Computed values

Task: estimate the DFT-r2SCAN result for Sc6Sb2Te3Se (space group C2/m).
Answer: plasma frequency 2.59 eV, Fermi velocity vF (rms) 3.60 ×10⁵ m/s, ρ0 × λ 28.1 ×10⁻¹⁶ Ω m², lowest Drude plasma frequency 2.03 eV, maximum Drude plasma frequency 3.18 eV and electrical resistivity times electron mean free path (ρ·λ) for transport along the best axis 19.5 ×10⁻¹⁶ Ω m²

Task: estimate the r2SCAN+rVV10 result for SbI5Cl6 (space group P-1).
Answer: m*_DOS (electrons) 2.4 m₀, Nc at 300 K 9.3e+19 cm⁻³, splitting between the lowest and second-lowest conduction bands 0.72 eV, mh 6.3 m₀, effective hole mass for density of states calculations 8.2 m₀ and effective density of states in the valence band at 300 K 5.9e+20 cm⁻³